DFT results

With PBEsol, we obtain for RuZrSi (P-62m) (+4.5% uniaxial deformation along [11-20]) (remark: doubtful: the k-mesh, or the interpolation on it, may be too coarse) a reflectivity at 589 nm of 54.28 %, an index of refraction at 589 nm of 4.173 and a k (589 nm) of 3.123.

Calculations on Nb7Si (I4/mmm) with MS2 yield a reflectivity at 589 nm of 61.59 %, an index of refraction at 589 nm of 2.748, a k (589 nm) of 3.817, an index of refraction at 193 nm of 1.044 and a k (193 nm) of 2.823.